Simulation summary

r²SCAN+rVV10 predicts that the removal of one surface atom as NH3(g) on β-Si3N4(10-10) with 4.5 NH2 and 4.5 NH per nm², after adsorbing 0.8 HF per nm² (1.32 nm² cell) (remark: not checked against measurements; an upper bound) has a removal energy (at the easiest site found, with any ligands taken from the surface) of 0.43 eV.